{"formula": "bare (0001) face of beta-Si3N4", "case": "surface Si atom (bonded to 3 N, and to N of the adsorbate; 0.2 Å below the adsorbate-free surface's top heavy atom; one of 3 alike) beside reacted Ti(NMe2)4 (split into C6H18N3Ti (on N and Si) and C2H6N (on Si)), coverage 0.67 per nm²", "xc": "r2SCAN ΔSCF on r2SCAN+rVV10 geometries", "remark": "its lab check passed, but had no case like this; the surface is metastable, as it has a lower form; other products may be lower", "E_B(Si 2p3/2) (adsorbate-free surface E_vac = 0, calibrated to one experimental line) [eV]": 107.05, "E_B(Si 2p3/2) − E_B(substrate Si 2p3/2) [eV]": 0.24, "initial-state term of ΔE_B(Si 2p3/2) relative to the substrate line [eV]": 0.31, "screening component of the substrate-referenced silicon 2p3/2 binding-energy shift [eV]": -0.07}